DFT results

Formula; Symmetry; Case; Theory; Remark; Result
amorphous InGaZnO_x (In/Ga/Zn molar ratio 3/1/1); -; "O atom (bonded to 2 In and 2 Zn; 3.54 Å from the defect) at interstitial H (charge +1; as a hydroxyl; nearest metals In at 2.3 Å, In at 2.6 Å, In at 2.7 Å, In at 2.9 Å and In at 3.3 Å)"; r2SCAN; "not checked against measurements; a learned potential made the glass; includes a lasting rearrangement of the glass; without the cell's charged background, about 0.2 eV higher per unit of positive charge; with the core hole its sign may differ"; "initial-state O 1s binding-energy shift (relative to its element's mean in the defect-free film) -0.19 eV; initial-state O 1s binding-energy shift (relative to the same atom without the defect) 0.25 eV"
ordered Mg₀.₂₅Zn₀.₇₅Se; P4̄3m, #215; Bi_{Zn} center, an ordered alloy; DD-RSH-CAM; a lower state may be missing; "zero phonon line (hole capture at charge 0) 2.53 eV; relaxation energy (hole capture at charge 0) 0.81 eV; mean phonon energy (hole capture at charge 0) 16 meV; lower bound on the Huang Rhys factor (hole capture at charge 0) 51.6; classical barrier to nonradiative capture (hole capture at charge 0) 0.91 eV; emission peak if radiative (hole capture at charge 0) 1.72 eV"
ordered Sc₀.₁₂₅Al₀.₈₇₅N; Cm, #8; Pd_{Sc} center, an ordered alloy; HSE06; "less sure for a partly filled d or f shell; the host's gap may be too narrow"; "transition level above valence band (+2/+1) 0.55 eV; transition level below conduction band (+2/+1) 4.80 eV; transition level above valence band (+1/0) 1.38 eV; transition level below conduction band (+1/0) 3.96 eV; transition level above valence band (0/-1) 2.73 eV; transition level below conduction band (0/-1) 2.62 eV"
freestanding (0001)-oriented film of wurtzite GaN (P63mc, 7 cation layers thick); -; 2×2 cell, with 3 × (OH⁻ added on the positive face and H⁺ added on the negative face), doped with 1 Y for Ga per 35 Å² cell, dopants in the middle layers; r2SCAN+rVV10; not checked against measurements; mean change on doping in the bond vectors of cation layer 7 (counted from the polarization's positive face) 0.01 Å
W(110) (clean); -; "band of the bend of CH bonded to two C and Ru (the 5th highest in wavenumber of 6 such; 2 modes per cell) at the reacting site after the step RuCp2 → Ru(C5H5)* + C5H5*, 1.1 nm² cell"; PBEsol; "such values missed their lab check in r2SCAN+rVV10; the product may have lower forms"; harmonic wavenumber (intensity-weighted mean) 854 cm-1
amorphous InGaZnO_x (In/Ga/Zn molar ratio 2/1/2); -; "O atom (bonded to 2 In and 2 Zn; 3.01 Å from the defect) at an O vacancy (charge +2; the missing O was bonded to 1 In, 1 Ga and 2 Zn; nearest metals Ga at 2.1 Å, Zn at 2.4 Å, In at 2.6 Å, Zn at 2.8 Å and In at 3.1 Å)"; LAK on r2SCAN geometries; "such values missed their lab check; a learned potential made the glass; includes a lasting rearrangement of the glass"; quadrupole coupling C_Q of ¹⁷O 2.12 MHz
wurtzite AlN; -; Hᵢ–Ca_{Al}, in its lowest form at each charge; DD-r2SCAN; not checked against measurements; "relaxation volume (charge +1, Fermi level at the valence band top) 13.9 Å³; relaxation volume (charge +1, Fermi level at the conduction band bottom) 20.9 Å³; slope of the formation energy with tensile biaxial strain in the (001) plane (charge +1, Fermi level at the valence band top) -214 meV/%; slope of the formation energy with tensile strain under uniaxial stress along [100] (charge +1, Fermi level at the valence band top, minimum over orientations) -77 meV/%; slope of the formation energy with tensile strain under uniaxial stress along [100] (charge +1, Fermi level at the valence band top, maximum over orientations) -75 meV/%"
unmodified rhenium (0001); -; ordered monolayer of the phosphonic acid C6H7O3P (R-PO(OH)2 → RPO3H* + ½ H2, R = phenyl), 5.08 molecules per nm², 2 per cell; optB88-vdW on rev-vdW-DF2 geometries; "this kind of calculation missed its lab check; such changes were mostly too negative; noisy by about 0.05 eV"; change in work function on coating -2.70 eV
the reaction SiHCl3* → SiHCl2* + Cl* on Si-terminated CoSi2(111) precovered with 3.4 (EtCp) per nm²; -; 1.49 nm² cell; harmonic transition-state theory on r2SCAN+rVV10//rev-vdW-DF2; "the same calculation in rev-vdW-DF2 missed its lab check on clean surfaces' barriers; the layer has a lower arrangement that the search missed; the barrier may be too high, as the path starts above the reactants' lowest state; the barrier may be too low, as DFT didn't follow the whole path"; "log10 of the forward rate constant in s⁻¹ (200 °C) -8.1; log10 of the forward rate constant in s⁻¹ (300 °C) -4.5; log10 of the forward rate constant in s⁻¹ (400 °C) -1.9; log10 of the reaction probability per collision from the gas (300 °C, if the layer doesn't block it) -17.0"
Ru(0001) with one hcp-bound O atom per four top-layer Ru atoms (2×2 periodicity); -; "surface Ru atom (bonded to 9 Ru, and to 2 C of the adsorbate; 1.0 Å below the adsorbate-free surface's top heavy atom) beside intact adsorbed Pt(MeCp)Me3, coverage 0.99 per nm²"; r2SCAN ΔSCF on r2SCAN+rVV10 geometries; "its lab check passed, but had no case like this; partly dissociated, with a bond stretched by over 18%"; "core-level Ru 3d5/2 binding energy (from the Fermi level, calibrated to one measured line) 279.58 eV; core-level Ru 3d5/2 binding-energy shift (relative to the substrate's own line) -0.41 eV; initial-state part of the Ru 3d5/2 shift (relative to the substrate's own line) -0.37 eV; final-state (screening) part of the Ru 3d5/2 shift (relative to the substrate's own line) -0.04 eV"
Si3H8 adsorbed on Si-terminated TaSi2(10-12) precovered with 7.9 Cl per nm²; -; 1.53 nm² cell; optB88-vdW//rev-vdW-DF2; "the same calculation in rev-vdW-DF2 missed its lab check on clean surfaces; the surface itself rearranges; the layer rearranges into a lower form than its reference; an adsorbed state may be short-lived; it may split as it lands; may include a further rebuilding of the surface; the clean surface was searched harder than the layer; it binds differently on the clean surface"; change in adsorption energy from the clean surface (positive if weaker) 0.45 eV
rock salt ZnO with Sn on 4.17% of the cation sites and compensating vacancies on 4.17% of the cation sites; -; stress-free, one quasi-random Zn44Sn2O48 cell; r2SCAN+rVV10; -; "effective coordination number of Zn 5.9; mean bond length of Zn 2.124 Å; effective coordination number of Sn 6.0; mean bond length of Sn 2.065 Å; effective coordination number of O 5.7; mean bond length of O 2.122 Å"
GaSb; F-43m; P on Sb's site at the Sb core of the 30° Shockley partial, Burgers vector 1/6⟨112⟩, line along ⟨110⟩, glide plane (111), core structure: glide set, with its core atoms paired along the line, one defect per 17.3 Å of line; HSE06 on r2SCAN geometries; "not checked against measurements; an electronic state is unsure"; "most stable charge state (at the core, Fermi level at mid-gap) 0.00 e; most stable charge state (in the bulk, Fermi level at mid-gap) 0.00 e"
H-terminated Si(110) (one H per top-layer Si atom); -; "O atom (in C5H3F6O2; bonded to C, and to Si of the surface; accepting an H bond from O) of reacted hexafluoroacetylacetone (enol) (turned into C5H3F6O2 (with H from the slab, on Si)), coverage 0.80 per nm²"; r2SCAN ΔSCF on r2SCAN+rVV10 geometries; "its lab check passed, but had no case like this; other products may be lower"; core-level O 1s binding energy (from the vacuum level of the adsorbate-free surface, calibrated to one measured line) 536.87 eV
α-cristobalite SiO₂(101) surface with 4.9 NH₂ groups per nm²; -; "Zr atom (in C6H18N3Zr; bonded to 3 N, and to 2 N of the surface) of the adsorbed product of the step N-H* + Zr(NMe2)4 → N-Zr(NMe2)3* + HNMe2, coverage 0.61 per nm²"; r2SCAN on r2SCAN+rVV10 geometries; "one of several forms of this termination; the surface is metastable, as it has a lower form; the product may have lower forms"; "Bader charge of Zr (ground state) 2.39 e; Bader charge of Zr (with the core hole, counting its charge) 2.30 e; adsorbate's gain of Bader electrons with the core hole (which overstates the charge transfer) 0.27"
Al on Si sites of the (131) twin boundary in the C54 polymorph of TiSi₂; -; 1.37 solute atoms per nm², with a the shortest axis and c the longest; r2SCAN; not checked against measurements; segregation energy from the same sort of site in bulk TiSi2 (negative if bound) (most stable site) -0.21 eV